α-cristobalite SiO2(101) surface with 4.9 single silanol groups/nm², reaction O-GaEt(OH)* + H2O → O-Ga(OH)2* + C2H6 (co-reactant's ligand exchange; following O-H* + GaEt3 → O-GaEt2* + C2H6 and then O-GaEt2* + H2O → O-GaEt(OH)* + C2H6; the grafted Ga is bonded to one O and one OH of the surface), 1.63 nm² cell
functional: HSE06-D3(BJ)//r2SCAN+rVV10 with a CCSD(T) cluster correction
remark: r2SCAN+rVV10 missed its lab check on barriers; a higher saddle may lie on the way
activation barrier (from the adsorbed state): 2.12 eV
transition-state energy (relative to the separated reactants): 1.16 eV
reverse barrier (from an intermediate): 2.09 eV